Simulation summary

Compound, Space group, System, Functional, Highest power factor over relaxation time (300 K) [×10¹⁰ W/(m K² s)], Highest power factor over relaxation time (600 K) [×10¹⁰ W/(m K² s)], Highest power factor over relaxation time (900 K) [×10¹⁰ W/(m K² s)]
LuSBr, Pmmn, holes, r2SCAN + spin-orbit coupling, 6.1, 18, 32